the Y-Rh-Cu-Ga compound YRh4CuGa2 [#123] was studied in r²SCAN, where its D(E) averaged from about 0.4 eV below to about 0.4 eV above E_F equals 0.481 states/eV per atom.

Within optB88-vdW, a (110)-oriented slab of Mg-Ru-Ga compound MgRuGa (about 14 Å thick, with In for the outermost Ga) is found to have an electron work function of 4.12 eV.

the Sc-Pd-Ag compound Sc3Pd4Ag [#166] was studied in r²SCAN, where its cell length a equals 4.618 Å and its c equals 22.40 Å.

Within HSE, hafnium nickel aluminum antimonide (Hf2Ni2AlSb) [#122] is found to have a shear modulus (VRH average) of 87.95 GPa, a Hill-averaged Young's modulus of 217.9 GPa, an elastic stiffness constant C11 of 266.8 GPa, an elastic stiffness constant C12 of 77.95 GPa, an elastic stiffness constant C13 of 75.75 GPa and an elastic stiffness constant C33 of 259.5 GPa.

Within LDA, the neutral Ca vacancy (V(Ca)) (next to 6 Ag and 12 Zn) in Ca-Ag-Zn compound Ca2Ag5Zn5 [#47] (24-atom cell, from the pure elements) (remark: doubtful: it includes the strain energy of another functional's geometry) is found to have a formation energy E_f of 2.92 eV.

N substituting for P in a sheet of CrPO5 (1 in 4) was studied in GGA-PBEsol, where its VBM depth below vacuum equals 6.83 eV.

vanadium palladium gold sulfide (V2PdAuS4) [#164] was studied in GGA-PBEsol, where its cell length a equals 3.107 Å and its c equals 14.99 Å.

Within HSE, P substituting for As (site 6 of 6) in In6AlAs6Sb [R3m] (5.56% P) is found to have a calculated energy separation between the highest filled and lowest empty states of 0.070 eV.